r²SCAN+SOC run on intermetallic HfAu5 in C2/m, (100) face, 13.2 Å film (remark: doubtful: it includes the strain energy of another functional's geometry) finished: surface energy = 1.17 J/m²
vdW-DF-cx run on ordered Cd0.5Zn0.5S in I-42d, (110) face, 6.0 Å film (remark: doubtful: it includes the strain energy of another functional's geometry) finished: surface energy = 0.69 J/m²